crystal, space group, case, method, surface energy per unit area [J m-2], expt.
monoclinic Ca6Cu2Sn7(201) slab, C2/m, "outermost layer half a plane of Sn, subsurface Ca", r²SCAN, 0.49, -
Fe5Al6, Immm, "(001) surface, ending in Fe over 2 Al", r²SCAN, 1.85, -
B1 ZrC(100) slab, -, "outermost layer ZrC, subsurface ZrC", r²SCAN, 1.71, ZrC (Fm-3m): mean surface energy = 0.9 J/m²
tetragonal Nd5Ga3(001) slab, I4/mcm, "outermost layer half a plane of Ga, subsurface 2 Nd", r²SCAN, 0.90, -
tetragonal Mg5AgIn4(001) slab, P4/mmm, "outermost layer half a plane of Mg, subsurface In, Mg, In, Mg and Ag", r²SCAN, 0.78, -
monoclinic WAs2(001) slab, C2/m, "outermost layer As, subsurface W", r²SCAN, 1.18, -
Ba5Ir2O10, C2221, "(010) surface, ending in Ba (out of Ba3Ir2) over O, 4 O, Ba2Ir2 (out of Ba3Ir2) and 2 O", r²SCAN, 0.71, -
tetragonal HfZr4C5(001) slab, I4/mmm, "outermost layer ZrC, subsurface ZrC and HfC", r²SCAN, 1.71, -
orthorhombic YNiGa2(001) slab, Cmcm, "outermost layer Ga, subsurface YNi", r²SCAN, 1.60, -
orthorhombic LiLa4CuO8(110) slab, Cmmm, "outermost layer half a plane of Li, subsurface La", r²SCAN, 0.98, -
monoclinic Ca3Cu4Al2(001) slab, C2/m, "outermost layer Ca, subsurface Cu", r²SCAN, 0.85, -
monoclinic YTa3N6(10-1) slab, P21/m, "outermost layer N, subsurface Ta", r²SCAN, 1.62, -